Computed values

HSE06 run on zinc-blende ZnS, Mn interstitial (remark: a lower state may be missing; this method missed its lab check on levels) finished: 0–0 transition energy for hole capture starting from charge state +1 = 2.32 eV, lattice reorganization energy λ (h⁺ capture, initial q = +1) = 1.00 eV, mean phonon energy ħω for hole capture at q = +1 = 25 meV, Huang–Rhys factor (lower bound) for hole capture in the +1 charge state = 39.7, classical barrier for nonradiative hole capture in charge state +1 = 0.44 eV, emission maximum assuming radiative hole capture by a center of charge +1 = 1.32 eV
HSE06 run on BN in F-43m, Pb on B's site (remark: not converged with the cell's size; this method missed its lab check on levels) finished: 0–0 transition energy for hole capture starting from charge state 0 = 4.91 eV, lattice reorganization energy λ (h⁺ capture, initial q = 0) = 0.60 eV, mean phonon energy ħω for hole capture at q = 0 = 133 meV, Huang–Rhys factor (lower bound) for hole capture in the 0 charge state = 4.5, classical barrier for nonradiative hole capture in charge state 0 = 7.74 eV, emission maximum assuming radiative hole capture by a center of charge 0 = 4.31 eV